| crystal | case | method | Fe–Sb distance (4th to 6th nearest Sb atoms) [Å] | radial spring constant between iron and the 4th to 6th closest antimony atoms [eV/Å²] |
|---|---|---|---|---|
| AlSb | Fe_i, net charge: +1, number of unpaired electrons: 3 | r2SCAN | 3.15 | 0.4 |